Relaxed structures from a DFT study of an Al vacancy near the interface of Si3N4 on the polar faces of Al0.25Ga0.75N

They can include metastable forms and reference structures, such as a clean host or a free molecule. Learned potentials proposed many of the starting structures, and made any amorphous part.

A periodic cell (Al19Ga55H21N146Si50, charge +3), relaxed in r2SCAN:
291
Lattice="11.4786 0 0 -0.4415 11.4701 0 -0.3003 -0.2072 23.7841" pbc="T T T"
H 7.329 10.275 0.01
N 9.998 1.102 0.296
N 0.041 6.667 0.527
N 9.181 4.405 0.672
N 6.997 1.995 0.797
N 3.826 2.729 0.825
N 0.791 3.659 0.829
N 6.094 5.037 0.759
N 2.143 8.919 0.807
N 10.563 9.69 0.789
N 4.281 11.081 0.765
N 8.296 7.364 0.91
N 5.248 8.051 0.903
N 1.478 0.502 0.958
N 3.122 5.819 0.969
N 7.471 10.399 1.003
Ga 8.805 2.466 1.183
N 0.695 1.25 1.328
Ga 10.121 7.835 1.316
Al 9.244 10.995 1.28
Ga 6.597 0.282 1.407
Ga 5.728 3.223 1.403
Ga 10.954 4.853 1.405
Ga 7.85 5.558 1.443
Ga 1.784 7.032 1.363
Ga 3.644 0.991 1.534
Ga 2.536 4.11 1.453
Al 4.787 6.28 1.456
Ga 6.991 8.623 1.549
Ga 3.923 9.321 1.502
Al 0.785 9.978 1.462
N 8.874 2.493 3.223
N 9.273 10.976 3.207
N 10.984 4.824 3.325
N 10.121 7.848 3.275
N 0.877 10.143 3.297
N 6.525 0.211 3.354
N 3.442 0.962 3.394
N 5.681 3.317 3.357
N 2.572 4.048 3.406
N 7.841 5.541 3.364
N 4.835 6.332 3.372
N 1.74 7.138 3.356
N 3.906 9.33 3.416
N 6.966 8.623 3.452
Ga 10.214 1.263 3.946
Ga 7.046 2.01 3.921
Al 3.047 5.84 3.927
Ga 10.537 9.655 3.933
Ga 1.62 0.519 4.027
Ga 3.92 2.789 4.014
Ga 0.812 3.494 3.994
Ga 9.217 4.276 3.95
Al 6.104 5.061 3.98
Ga -0.022 6.604 3.995
Ga 8.344 7.34 3.978
Al 5.234 8.081 4.021
Al 2.155 8.873 4.008
Ga 7.476 10.451 3.966
Ga 4.358 11.135 4.056
N 3.007 5.848 5.846
N 1.711 0.462 5.948
N 10.128 1.232 5.899
N 7.01 1.959 5.889
N 3.91 2.751 5.937
N 0.79 3.54 5.94
N 9.264 4.299 5.897
N 6.117 5.046 5.859
N -0.018 6.561 5.939
N 8.35 7.362 5.907
N 5.201 8.136 5.893
N 2.171 8.861 5.895
N 10.556 9.655 5.871
N 7.442 10.463 5.91
N 4.38 11.137 5.985
Al 6.569 0.219 6.532
Ga 8.779 2.502 6.514
Ga 5.694 3.261 6.537
Ga 2.586 4.059 6.539
Al 10.988 4.806 6.527
Ga 7.887 5.559 6.498
Ga 4.786 6.323 6.521
Al 1.731 7.097 6.498
Ga 10.124 7.874 6.533
Ga 6.992 8.647 6.502
Al 3.905 9.367 6.534
Ga 9.228 10.92 6.544
Ga 3.48 0.972 6.595
Ga 0.394 1.746 6.608
Ga 0.84 10.136 6.58
N 6.548 0.215 8.432
N 11.003 4.791 8.421
N 7.839 5.554 8.431
N 1.737 7.098 8.384
N 6.956 8.627 8.443
N 3.931 9.332 8.417
N 3.437 1.004 8.543
N 8.771 2.5 8.454
N 5.643 3.282 8.493
N 2.623 4.008 8.494
N 4.836 6.316 8.477
N 10.118 7.914 8.47
N 0.857 10.193 8.539
N 9.226 10.917 8.491
N 0.43 1.703 8.56
Ga 9.209 4.311 9.028
Al 6.119 5.034 9.046
Ga -0.031 6.605 9.027
Ga 8.325 7.361 9.01
Al 5.234 8.092 9.028
Ga 10.095 1.235 9.122
Ga 6.994 1.996 9.091
Al 3.913 2.76 9.112
Ga 0.851 3.523 9.145
Ga 3.032 5.818 9.092
Ga 2.165 8.856 9.12
Ga 7.441 10.407 9.079
Ga 4.325 11.133 9.071
Al 1.732 0.455 9.189
Ga 10.566 9.692 9.194
N 6.137 5.001 10.944
N 8.35 7.383 10.921
N 5.218 8.085 10.917
N 3.913 2.766 11.018
N 9.2 4.311 10.952
N 2.975 5.839 11.049
N -0.012 6.642 10.951
N 7.442 10.408 11.039
N 4.271 11.047 11.011
N 1.703 0.458 11.118
N 10.078 1.295 11.064
N 7.046 1.976 11.064
N 0.827 3.499 11.147
N 2.186 8.802 11.086
N 10.565 9.754 11.212
Ga 10.968 4.868 11.524
Ga 4.797 6.272 11.545
Ga 6.479 0.16 11.577
Al 8.792 2.577 11.578
Ga 5.687 3.231 11.621
Ga 7.87 5.622 11.566
Ga 10.102 7.902 11.594
Ga 6.99 8.598 11.556
Al 3.934 9.264 11.602
Ga 3.496 0.965 11.713
Al 0.358 1.709 11.666
Al 1.673 7.068 11.67
Ga 2.612 4.055 11.767
Ga 9.137 11.024 11.755
Ga 0.946 10.115 11.859
H 0.232 1.523 13.249
H 3.807 1.148 13.305
N 6.101 -0.015 13.41
N 8.926 2.947 13.386
N 6.972 8.289 13.45
N 10.779 5.202 13.452
N 8.064 5.778 13.493
N 5.013 6.102 13.457
N 9.986 7.809 13.492
N 1.397 7.131 13.554
N 4.052 8.684 13.558
N 5.583 3.139 13.739
N 2.974 4.279 13.684
N 9.022 -0.008 13.8
N 1.562 9.812 13.815
H 6.562 3.374 13.949
H -0.035 4.53 13.865
Si 9.135 4.564 13.934
H 4.256 9.62 13.95
Si 8.385 7.423 14.005
Si 5.485 7.627 14.042
Si -0.223 6.831 14.118
Si 4.598 4.646 14.23
H 0.44 2.663 14.29
Si 2.381 8.336 14.31
H 9.323 10.968 14.349
Si 5.596 1.326 14.41
Si 6.961 11.169 14.477
Si 8.83 1.715 14.555
N 0.537 3.401 15.005
N 7.247 1.37 15.129
Si 2.14 3.931 15.145
Si 0.879 10.592 15.102
N 1.517 0.798 15.369
N 10.656 10.646 15.524
N 9.184 4.327 15.604
N 3.328 2.768 15.723
N 8.456 7.859 15.711
N 4.647 0.481 15.756
N 10.081 1.84 15.764
N 5.68 7.648 15.754
N 6.574 10.171 15.785
N -0.39 6.793 15.87
Si 10.595 3.462 16.028
N 4.721 4.834 15.959
N 2.803 8.039 16.008
Si -0.121 0.807 16.123
Si 3.015 1.174 16.121
H 9.022 5.123 16.206
N 1.947 5.274 16.261
Si 7.026 8.583 16.293
Si 9.794 7.583 16.747
N 1.268 10.017 16.743
Si 4.542 3.352 16.848
Si 4.368 7.927 16.751
Si 5.263 10.874 16.765
H 6.415 2.06 16.929
Si 0.479 5.757 17.012
Si 3.445 5.404 17.063
Si -0.383 10.199 17.145
N 4.222 9.586 17.363
N 11.063 4.213 17.468
Si 2.489 9.165 17.453
N 5.674 2.344 17.579
H 6.794 6.048 17.7
N 2.576 1.357 17.774
N 10.29 8.913 17.791
N -0.149 0.319 17.853
N 9.387 6.44 17.948
N 6.831 0.116 18.026
N 4.054 6.708 17.958
N 7.062 8.759 18.005
H 1.9 0.676 18.101
N 3.486 4.004 18.053
N 0.591 6.749 18.449
H 8.734 2.14 18.465
Si 7.916 5.993 18.65
Si 7.352 10.355 18.728
Si 2.655 2.731 18.795
Si 10.043 3.884 18.901
Si 5.898 1.262 19.015
N 9.622 2.206 18.957
N 8.343 4.43 19.195
Si 10.553 6.514 19.231
N 2.099 8.847 19.183
Si 10.341 0.689 19.261
N 8.961 10.669 19.336
Si 10.091 9.302 19.486
Si 6.483 8.121 19.568
Si 4.262 6.277 19.682
N 4.96 -0.075 19.813
N 1.294 3.027 19.831
Si 1.598 7.266 19.794
N 10.921 4.977 19.925
N 3.81 2.297 19.964
N 5.417 4.903 20.014
N 2.556 5.857 20.123
N 7.494 6.872 20.107
N 4.876 7.918 20.13
N 6.388 2.475 20.223
N 9.883 7.778 20.175
N 6.611 9.748 20.163
Si 7.107 4.043 20.296
N 2.119 0.322 20.352
N -0.049 9.889 20.445
Si 1.695 10.066 20.419
Si 1.115 4.65 20.474
Si 3.75 0.739 20.639
Si 4.882 3.373 20.609
Si 4.76 9.721 20.654
Si 1.097 1.596 20.907
H -0.412 10.712 20.948
N 10.96 0.934 20.973
Si 8.682 7.385 21.338
N 0.689 7.367 21.402
H 0.151 8.234 21.369
N 3.107 9.872 21.529
Si 7.231 10.108 21.749
N 8.293 0.32 21.859
N 7.338 4.321 22.03
H 7.476 0.886 22.114
N 0.764 4.817 22.171
N 9.54 6.037 22.213
N 8.199 8.777 22.175
N 4.043 0.939 22.325
Si 9.743 1.267 22.326
N 4.491 3.647 22.265
N 5.505 10.138 22.259
N 1.639 2.255 22.42
N 10.092 3.042 22.359
H 5.452 6.144 22.387
Si -0.165 6.234 22.499
Si 8.956 4.402 22.682
Si 5.757 4.756 22.789
Si 4.031 10.826 22.786
Si 3.398 2.417 22.88
Si 0.349 3.341 22.935
H 1.913 8.669 23.569
H 10.191 9.435 23.55
H 7.928 7.306 23.683
H 4.984 7.902 23.666

A periodic cell (Al19Ga55H21N146Si50, charge +3), relaxed in r2SCAN:
291
Lattice="11.4786 0 0 -0.4415 11.4701 0 -0.3003 -0.2072 23.7841" pbc="T T T"
N 10.034 1.151 0.336
N 0.035 6.675 0.525
N 9.172 4.417 0.668
N 6.092 5.053 0.741
N 6.984 2.01 0.801
N 3.817 2.743 0.814
N 0.772 3.663 0.849
N 2.161 8.913 0.762
N 10.562 9.713 0.754
N 4.289 11.072 0.754
N 3.133 5.823 0.932
N 8.281 7.374 0.883
N 5.248 8.059 0.876
N 7.481 10.41 0.984
Ga 8.794 2.487 1.13
Al 9.25 11.027 1.238
Ga 1.789 7.004 1.322
Ga 10.094 7.829 1.271
Ga 6.616 0.289 1.376
Ga 5.726 3.255 1.368
Ga 2.548 4.129 1.411
Ga 10.929 4.894 1.373
Ga 7.836 5.569 1.417
Al 4.789 6.288 1.422
Ga 3.743 1.02 1.502
Ga 6.987 8.636 1.514
Ga 3.932 9.321 1.478
Al 0.754 9.813 1.464
N 0.631 1.712 1.86
N 0.442 1.823 3.001
N 8.807 2.54 3.205
N 10.105 7.886 3.244
N 9.25 10.963 3.185
N 6.542 0.219 3.333
N 5.652 3.343 3.335
N 10.948 4.89 3.303
N 7.832 5.561 3.346
N 4.842 6.351 3.348
N 1.734 7.133 3.329
N 0.882 10.102 3.261
N 3.504 0.965 3.357
N 2.594 4.086 3.377
N 6.956 8.623 3.424
N 3.906 9.331 3.397
Ga 6.98 2.04 3.91
Al 3.077 5.871 3.906
Ga 10.504 9.666 3.943
Ga 9.855 1.198 4
Ga 3.915 2.819 4.016
Ga 0.859 3.815 4.042
Ga 9.192 4.307 3.954
Al 6.099 5.081 3.969
Ga -0.045 6.67 3.986
Ga 8.331 7.35 3.967
Al 5.238 8.081 4.011
Al 2.185 8.822 4.003
Ga 7.441 10.419 3.959
Ga 4.416 11.115 4.048
Ga 1.892 0.271 4.051
N 6.109 5.057 5.843
N 3.001 5.859 5.824
N 1.704 0.467 5.894
N 10.111 1.241 5.869
N 6.997 1.97 5.873
N 3.898 2.761 5.924
N 0.778 3.562 5.91
N 9.254 4.314 5.889
N -0.026 6.576 5.921
N 8.344 7.376 5.892
N 5.196 8.147 5.877
N 2.166 8.872 5.877
N 10.549 9.667 5.862
N 7.436 10.471 5.896
N 4.376 11.144 5.968
Al 6.565 0.229 6.542
Ga 8.753 2.532 6.533
Ga 5.687 3.279 6.547
Al 10.966 4.829 6.544
Ga 7.872 5.576 6.507
Ga 4.782 6.335 6.529
Al 1.726 7.102 6.504
Ga 10.11 7.88 6.547
Ga 6.983 8.652 6.516
Al 3.905 9.372 6.541
Ga 3.492 0.987 6.608
Ga 0.384 1.761 6.572
Ga 2.595 4.077 6.559
Ga 0.827 10.124 6.598
Ga 9.214 10.912 6.569
N 6.542 0.224 8.426
N 8.763 2.507 8.448
N 10.997 4.799 8.414
N 7.831 5.562 8.426
N 1.73 7.106 8.375
N 6.95 8.636 8.441
N 3.925 9.338 8.409
N 3.427 1.008 8.528
N 0.423 1.708 8.506
N 5.635 3.29 8.483
N 2.615 4.014 8.486
N 4.83 6.323 8.469
N 10.111 7.922 8.468
N 0.849 10.198 8.525
N 9.218 10.922 8.489
Ga 9.201 4.322 9.047
Ga -0.034 6.613 9.047
Ga 8.318 7.367 9.032
Al 5.226 8.097 9.046
Ga 10.089 1.242 9.13
Ga 6.983 2.003 9.114
Al 3.907 2.767 9.129
Al 6.111 5.04 9.066
Ga 3.026 5.828 9.112
Ga 2.164 8.86 9.14
Ga 7.429 10.415 9.106
Ga 4.32 11.135 9.093
Al 1.721 0.46 9.19
Ga 0.844 3.528 9.158
Ga 10.558 9.698 9.225
N 6.129 5.001 10.946
N 8.345 7.384 10.927
N 5.211 8.09 10.919
N 3.907 2.766 11.01
N 9.196 4.314 10.953
N 2.966 5.842 11.042
N -0.016 6.643 10.953
N 7.432 10.415 11.049
N 4.264 11.052 11.012
N 1.684 0.455 11.091
N 10.071 1.297 11.055
N 7.041 1.984 11.064
N 0.819 3.493 11.133
N 2.182 8.808 11.085
N 10.558 9.758 11.215
Ga 10.966 4.868 11.546
Ga 6.466 0.172 11.609
Al 8.787 2.581 11.593
Ga 7.859 5.622 11.598
Ga 4.786 6.272 11.573
Ga 10.099 7.901 11.62
Ga 6.983 8.598 11.579
Al 3.932 9.269 11.631
Ga 3.47 0.97 11.732
Al 0.353 1.705 11.673
Ga 5.672 3.231 11.657
Al 1.67 7.07 11.692
Ga 2.607 4.058 11.803
Ga 9.128 11.029 11.789
Ga 0.946 10.117 11.892
H 0.225 1.488 13.242
H 3.67 1.112 13.299
N 6.091 0.012 13.431
N 8.941 2.941 13.392
N 10.792 5.196 13.46
N 8.073 5.767 13.502
N 5.006 6.104 13.461
N 9.992 7.815 13.503
N 6.976 8.279 13.455
N 1.392 7.148 13.553
N 4.056 8.691 13.562
N 5.578 3.137 13.736
N 2.954 4.27 13.666
N 9.023 -0.011 13.803
N 1.573 9.83 13.813
H -0.019 4.528 13.885
Si 9.144 4.562 13.947
H 6.55 3.391 13.956
Si 8.393 7.412 14.014
H 4.259 9.622 13.965
Si -0.215 6.836 14.125
Si 5.486 7.613 14.052
Si 4.555 4.652 14.226
H 0.44 2.642 14.305
Si 2.38 8.339 14.323
H 9.322 10.966 14.362
Si 5.617 1.343 14.472
Si 6.957 11.174 14.492
Si 8.839 1.719 14.575
N 0.547 3.385 15.007
Si 2.169 3.889 15.127
Si 0.891 10.603 15.108
N 7.266 1.376 15.161
N 1.521 0.804 15.383
N 10.663 10.643 15.526
N 9.198 4.314 15.612
N 3.37 2.732 15.717
N 8.46 7.847 15.716
N 4.656 0.46 15.778
N 10.092 1.831 15.776
N 5.682 7.643 15.761
N 6.583 10.166 15.792
N -0.387 6.78 15.873
Si 10.613 3.451 16.035
N 4.709 4.829 15.957
N 2.802 8.04 16.01
Si -0.105 0.801 16.137
Si 3.018 1.171 16.151
H 9.031 5.104 16.221
N 1.947 5.244 16.251
Si 7.03 8.576 16.295
Si 9.8 7.572 16.748
N 1.276 10.016 16.747
Si 4.365 7.919 16.754
Si 5.259 10.851 16.777
H 6.422 2.062 16.94
Si 4.535 3.337 16.851
Si 0.497 5.74 17.006
Si 3.437 5.385 17.058
Si -0.376 10.185 17.143
Si 2.501 9.16 17.445
N 4.238 9.566 17.397
N 11.072 4.198 17.479
N 5.694 2.36 17.598
H 6.79 6.039 17.709
N 2.588 1.34 17.804
N 10.297 8.901 17.791
N -0.154 0.301 17.863
N 9.388 6.423 17.943
N 6.846 0.104 18.035
N 4.043 6.693 17.96
N 7.075 8.747 18.009
N 3.487 3.997 18.07
H 1.994 0.616 18.181
H 8.76 2.128 18.437
N 0.599 6.732 18.447
Si 7.919 5.984 18.651
Si 7.363 10.339 18.728
Si 2.649 2.727 18.797
Si 10.052 3.873 18.909
Si 5.925 1.258 19.008
N 9.621 2.193 18.978
N 8.343 4.418 19.199
Si 10.557 6.499 19.22
N 2.099 8.84 19.19
Si 10.339 0.669 19.261
N 8.965 10.649 19.355
Si 10.103 9.283 19.486
Si 6.484 8.104 19.561
Si 4.254 6.265 19.674
N 4.967 -0.07 19.826
N 1.277 3.011 19.846
Si 1.602 7.255 19.784
N 10.913 4.969 19.945
N 3.763 2.311 20.019
N 5.416 4.897 20.042
N 2.552 5.844 20.14
N 7.489 6.857 20.113
N 4.878 7.907 20.132
N 6.378 2.462 20.246
N 9.9 7.759 20.174
N 6.614 9.734 20.166
Si 7.096 4.032 20.282
N 2.121 0.303 20.378
Si 1.694 10.048 20.422
Si 1.109 4.641 20.471
N -0.045 9.874 20.463
Si 3.75 0.739 20.636
Si 4.878 3.363 20.608
Si 4.768 9.708 20.638
Si 1.093 1.578 20.908
N 10.957 0.924 20.99
H -0.408 10.699 20.957
Si 8.688 7.381 21.312
N 0.708 7.362 21.424
H 0.151 8.219 21.37
N 3.116 9.853 21.538
Si 7.248 10.092 21.741
N 8.312 0.296 21.896
N 7.335 4.319 22.031
H 7.485 0.879 22.058
N 0.762 4.797 22.193
N 9.537 6.037 22.226
N 8.216 8.763 22.188
N 4.043 0.93 22.338
Si 9.753 1.255 22.327
N 4.49 3.646 22.277
N 5.521 10.123 22.27
N 10.083 3.036 22.377
H 5.45 6.166 22.386
N 1.619 2.223 22.451
Si -0.169 6.225 22.462
Si 8.951 4.41 22.659
Si 5.754 4.769 22.751
Si 4.04 10.812 22.754
Si 3.391 2.413 22.851
Si 0.329 3.317 22.926
H 1.926 8.656 23.522
H 10.185 9.446 23.512
H 4.982 7.918 23.639
H 7.917 7.332 23.653
H 7.012 10.089 23.777

A periodic cell (Al19Ga55H21N146Si50, charge +3), relaxed in r2SCAN:
291
Lattice="11.4786 0 0 -0.4415 11.4701 0 -0.3003 -0.2072 23.7841" pbc="T T T"
H 7.397 10.265 0.008
N 9.992 1.12 0.29
N 0.044 6.677 0.529
N 1.774 0.289 0.654
N 9.179 4.416 0.672
N 7 2.002 0.794
N 3.823 2.731 0.822
N 0.77 3.629 0.849
N 6.099 5.043 0.76
N 2.16 8.896 0.818
N 10.573 9.692 0.806
N 4.312 11.077 0.766
N 8.298 7.369 0.91
N 5.257 8.049 0.905
N 3.127 5.803 0.97
N 7.498 10.401 1.004
Ga 8.816 2.474 1.178
Ga 10.12 7.834 1.32
Al 9.269 11.019 1.287
Ga 6.621 0.28 1.398
Ga 5.74 3.232 1.408
Ga 10.959 4.848 1.408
Ga 7.854 5.565 1.448
Ga 1.791 7.013 1.367
Ga 3.696 0.998 1.545
Ga 2.513 4.099 1.453
Al 4.788 6.278 1.459
Ga 3.938 9.32 1.505
Al 0.789 9.914 1.503
Ga 6.999 8.63 1.551
N 8.876 2.499 3.219
N 9.279 10.982 3.213
N 6.531 0.214 3.347
N 10.986 4.83 3.328
N 10.124 7.853 3.279
N 0.88 10.146 3.31
N 3.45 0.966 3.39
N 5.684 3.322 3.357
N 2.573 4.051 3.406
N 7.843 5.548 3.366
N 4.837 6.336 3.374
N 1.743 7.143 3.359
N 3.912 9.333 3.418
N 6.97 8.629 3.454
Ga 10.226 1.272 3.937
Ga 7.052 2.013 3.92
Al 3.05 5.842 3.928
Ga 10.534 9.662 3.942
Ga 1.602 0.552 3.987
Ga 3.921 2.796 4.014
Ga 0.813 3.496 3.986
Ga 9.22 4.281 3.95
Al 6.107 5.067 3.983
Ga -0.019 6.607 3.998
Ga 8.347 7.345 3.981
Al 5.24 8.084 4.024
Al 2.165 8.875 4.017
Ga 7.482 10.457 3.966
Ga 4.365 11.138 4.057
N 3.009 5.853 5.846
N 1.71 0.472 5.922
N 10.132 1.24 5.892
N 7.012 1.964 5.887
N 3.912 2.757 5.935
N 0.791 3.545 5.934
N 9.265 4.305 5.897
N 6.119 5.051 5.86
N -0.016 6.566 5.941
N 8.352 7.368 5.91
N 5.204 8.141 5.894
N 2.175 8.867 5.899
N 10.557 9.66 5.875
N 7.444 10.469 5.91
N 4.383 11.142 5.984
Al 6.571 0.225 6.532
Ga 8.783 2.506 6.511
Ga 5.695 3.266 6.536
Ga 2.586 4.064 6.536
Al 10.991 4.81 6.525
Ga 7.889 5.564 6.499
Ga 4.787 6.328 6.522
Al 1.733 7.102 6.5
Ga 10.127 7.88 6.535
Ga 6.994 8.653 6.503
Al 3.909 9.373 6.535
Ga 9.23 10.929 6.542
Ga 3.475 0.976 6.585
Ga 0.398 1.751 6.602
Ga 0.844 10.15 6.571
N 6.549 0.222 8.431
N 11.005 4.797 8.419
N 7.84 5.561 8.432
N 1.739 7.104 8.385
N 6.957 8.634 8.443
N 3.933 9.338 8.417
N 3.436 1.01 8.537
N 8.772 2.506 8.452
N 5.645 3.288 8.492
N 2.624 4.014 8.492
N 4.838 6.322 8.478
N 10.119 7.92 8.472
N 0.859 10.201 8.532
N 9.227 10.924 8.489
N 0.432 1.709 8.555
Ga 9.211 4.317 9.026
Al 6.12 5.039 9.045
Ga -0.029 6.61 9.027
Ga 8.326 7.368 9.011
Al 5.235 8.098 9.028
Ga 10.097 1.242 9.12
Ga 6.996 2.003 9.09
Al 3.913 2.765 9.108
Ga 0.852 3.529 9.142
Ga 3.033 5.824 9.091
Ga 2.165 8.864 9.117
Ga 7.443 10.414 9.078
Ga 4.325 11.141 9.068
Al 1.733 0.462 9.186
Ga 10.568 9.7 9.191
N 6.138 5.008 10.943
N 8.35 7.39 10.921
N 5.218 8.091 10.917
N 3.913 2.772 11.015
N 9.201 4.318 10.951
N 2.976 5.845 11.048
N -0.011 6.649 10.951
N 7.443 10.415 11.038
N 4.271 11.054 11.008
N 1.703 0.465 11.116
N 10.079 1.302 11.062
N 7.047 1.983 11.063
N 0.828 3.506 11.145
N 2.186 8.81 11.084
N 10.566 9.762 11.21
Ga 10.969 4.875 11.523
Ga 4.798 6.279 11.544
Ga 6.479 0.167 11.575
Al 8.793 2.584 11.577
Ga 5.687 3.237 11.62
Ga 7.871 5.628 11.565
Ga 10.103 7.909 11.592
Ga 6.99 8.605 11.555
Al 3.934 9.272 11.6
Ga 3.496 0.972 11.71
Al 0.358 1.716 11.665
Al 1.673 7.076 11.669
Ga 2.613 4.062 11.765
Ga 9.138 11.031 11.752
Ga 0.946 10.122 11.857
H 0.232 1.532 13.248
H 3.807 1.157 13.303
N 6.1 -0.008 13.409
N 8.926 2.955 13.385
N 6.971 8.296 13.449
N 10.779 5.209 13.451
N 8.064 5.786 13.492
N 5.013 6.109 13.456
N 9.986 7.816 13.49
N 1.397 7.139 13.554
N 4.051 8.691 13.557
N 5.582 3.146 13.739
N 2.973 4.285 13.683
N 9.021 0 13.799
N 1.562 9.821 13.814
H 6.561 3.381 13.949
H -0.035 4.537 13.864
Si 9.135 4.572 13.933
H 4.256 9.627 13.948
Si 8.384 7.431 14.004
Si 5.484 7.635 14.041
Si -0.223 6.839 14.117
Si 4.597 4.653 14.228
H 0.439 2.672 14.289
Si 2.381 8.345 14.311
H 9.323 10.977 14.347
Si 5.593 1.332 14.408
Si 6.96 11.176 14.476
Si 8.829 1.722 14.554
N 0.537 3.408 15.005
N 7.245 1.378 15.128
Si 2.14 3.939 15.145
Si 0.88 10.602 15.103
N 1.518 0.808 15.371
N 10.656 10.655 15.523
N 9.183 4.335 15.604
N 3.327 2.778 15.728
N 8.456 7.867 15.709
N 4.644 0.488 15.755
N 10.08 1.848 15.762
N 5.678 7.655 15.753
N 6.572 10.178 15.783
N -0.391 6.802 15.87
Si 10.594 3.47 16.026
N 4.721 4.844 15.957
N 2.801 8.05 16.008
Si -0.121 0.816 16.121
Si 3.015 1.183 16.123
H 9.022 5.133 16.204
N 1.945 5.281 16.262
Si 7.024 8.59 16.29
Si 9.793 7.593 16.745
Si 4.366 7.938 16.75
N 1.268 10.028 16.744
Si 4.547 3.361 16.848
Si 5.258 10.88 16.762
H 6.413 2.064 16.921
Si 0.478 5.765 17.011
Si 3.444 5.413 17.061
Si -0.383 10.209 17.144
N 4.223 9.593 17.368
N 11.062 4.222 17.467
Si 2.489 9.174 17.451
N 5.681 2.356 17.578
H 6.79 6.063 17.698
N 2.579 1.367 17.779
N 10.289 8.923 17.79
N -0.152 0.329 17.851
N 9.385 6.449 17.945
N 6.832 0.123 18.022
N 4.051 6.717 17.957
N 7.062 8.765 18.002
H 1.904 0.685 18.106
N 3.492 4.012 18.054
H 8.745 2.152 18.409
N 0.589 6.755 18.45
Si 7.913 6.006 18.647
Si 7.351 10.36 18.722
Si 2.658 2.743 18.796
N 9.61 2.217 18.942
Si 10.035 3.895 18.897
Si 5.908 1.272 19.009
N 8.337 4.442 19.19
Si 10.549 6.524 19.23
N 2.093 8.858 19.184
Si 10.33 0.703 19.253
N 8.958 10.678 19.332
Si 10.09 9.312 19.485
Si 6.481 8.129 19.565
Si 4.259 6.289 19.68
N 4.958 -0.055 19.812
N 1.29 3.043 19.831
Si 1.595 7.276 19.794
N 10.912 4.985 19.926
N 3.791 2.316 19.986
N 5.414 4.915 20.013
N 2.552 5.866 20.124
N 7.491 6.88 20.107
N 4.873 7.928 20.128
N 6.383 2.487 20.221
N 9.883 7.788 20.173
N 6.607 9.757 20.156
Si 7.105 4.056 20.292
N 2.112 0.334 20.358
N -0.054 9.902 20.449
Si 1.689 10.075 20.418
Si 1.105 4.666 20.477
Si 3.745 0.749 20.642
Si 4.883 3.384 20.605
Si 4.757 9.732 20.647
Si 1.078 1.612 20.878
H -0.417 10.731 20.942
N 10.947 0.956 20.957
Si 8.682 7.395 21.334
N 0.689 7.374 21.403
H 0.145 8.237 21.367
N 3.106 9.889 21.525
Si 7.227 10.114 21.742
N 8.286 0.329 21.845
N 7.339 4.334 22.027
H 7.467 0.894 22.097
N 0.761 4.821 22.177
N 9.539 6.049 22.215
N 8.196 8.786 22.172
N 4.032 0.943 22.334
Si 9.731 1.277 22.335
N 4.505 3.66 22.265
N 5.506 10.143 22.252
N 1.64 2.281 22.407
N 10.085 3.054 22.357
H 5.455 6.158 22.389
Si -0.166 6.244 22.504
Si 8.955 4.416 22.683
Si 5.767 4.772 22.791
Si 4.041 10.83 22.787
Si 3.432 2.437 22.881
Si 0.324 3.359 22.962
N 0.892 0.394 23.525
H 1.917 8.655 23.579
H 10.22 9.443 23.565
H 7.931 7.309 23.683
H 4.993 7.901 23.668
